Calculated properties

r2SCAN on r2SCAN+rVV10 geometries predicts that a surface Co atom (bonded to 7 Si, and to Mg of the adsorbate; 0.6 Å below the adsorbate-free surface's top heavy atom) beside intact adsorbed MgCp2 on clean CoSi2(111) surface with Si–Co–Si trilayer termination (0.91 nm⁻² coverage) (remark: partly dissociated, with a bond stretched by over 18%) has a Bader charge of Co (ground state) of -1.30 e and a Bader charge of Co (with the core hole, counting its charge) of -1.00 e.
r2SCAN on r2SCAN+rVV10 geometries gives a surface Co atom (bonded to 9 Co, and to W of the adsorbate; 0.1 Å above the adsorbate-free surface's top heavy atom) beside reacted W(CO)6 (split into C5O5W (on Co) and CO (on Co)) on clean Co(0001) (1.19 nm⁻² coverage) (remark: other products may be lower) a Bader charge of Co (ground state) of 0.02 e, a Bader charge of Co (with the core hole, counting its charge) of -0.09 e, a local spin moment of Co (ground state) of 1.89 μB and a local spin moment of Co (with the core hole) of 0.50 μB.